First-principles data

| formula | symmetry | system | functional | remark | result |
|---|---|---|---|---|---|
| Au3InSb2 | I4/mmm | (001) surface, 8.6 Å film | r2SCAN+D3(BJ) | - | average DOS within approximately ±0.2 eV of the Fermi level 0.365 states/eV per atom |
| Al₂Co₃Cu | P3m1, no. 156 | (112̄0) face, 6.5 Å slab | r²SCAN | - | average DOS within approximately ±0.2 eV of the Fermi level 0.540 states/eV per atom; spin polarization near the Fermi level -30.07 %; maximum local spin moment 1.905 Bohr magnetons |
| MgNi₄Sc₅ | P4/mmm, no. 123 | (110) face, 6.7 Å slab | HSE | doubtful | average DOS within approximately ±0.2 eV of the Fermi level 0.511 states/eV per atom |
| GaMg₂PtSr | I4mm, no. 107 | - | HSE | - | average DOS within approximately ±0.2 eV of the Fermi level 0.440 states/eV per atom |
| RhRu₅ | P6̄m2, no. 187 | (112̄0) face, 6.7 Å slab | r²SCAN | - | average DOS within approximately ±0.2 eV of the Fermi level 1.300 states/eV per atom |
| Au₃Sb₂ | R3̄m, no. 166 | (112̄0) face, 4.0 Å slab | vdW-DF3-opt1 | - | average DOS within approximately ±0.2 eV of the Fermi level 0.476 states/eV per atom |
| NPtScTi₂ | I4/mcm, no. 140 | (100) face, 8.5 Å slab | optB88-vdW | - | average DOS within approximately ±0.2 eV of the Fermi level 0.703 states/eV per atom |
| AlMoRu | I4mm, no. 107 | (110) face, 6.2 Å slab | DFT-LDA | - | average DOS within approximately ±0.2 eV of the Fermi level 0.667 states/eV per atom |
| Fe₂GaMn | Fm3̄m, no. 225 | (110) face, 4.0 Å slab | r²SCAN | not the ground state | average DOS within approximately ±0.2 eV of the Fermi level 0.740 states/eV per atom; spin polarization near the Fermi level 4.42 %; maximum local spin moment 2.899 Bohr magnetons |
| SrAu5Ga | I-4m2 | (100) surface, 7.1 Å film | GGA-PBEsol | - | average DOS within approximately ±0.2 eV of the Fermi level 0.290 states/eV per atom |
| PtRu | P4/mmm, no. 123 | - | vdW-DF-cx | - | average DOS within approximately ±0.2 eV of the Fermi level 1.391 states/eV per atom; mean carrier speed at the Fermi energy 4.685 10⁵ m/s |
| Co₃Ru₂ | C2/m, no. 12 | (100) face, 3.6 Å slab | mBEEF | - | average DOS within approximately ±0.2 eV of the Fermi level 1.161 states/eV per atom; spin polarization near the Fermi level -22.86 %; maximum local spin moment 2.058 Bohr magnetons |
| La5Sn2Ge | Pbam | (010) surface, 6.3 Å film | vdW-DF2 | - | average DOS within approximately ±0.2 eV of the Fermi level 1.247 states/eV per atom |
| AlCo₂Ga | Fm3̄m, no. 225 | (110) face, 6.0 Å slab | r²SCAN | - | average DOS within approximately ±0.2 eV of the Fermi level 0.747 states/eV per atom |
| RhTa₅ | P4/mmm, no. 123 | - | r²SCAN | - | average DOS within approximately ±0.2 eV of the Fermi level 0.773 states/eV per atom |
| Mo3GeSi5 | Imm2 | (010) surface, 19.3 Å film | MVS | - | average DOS within approximately ±0.2 eV of the Fermi level 0.302 states/eV per atom |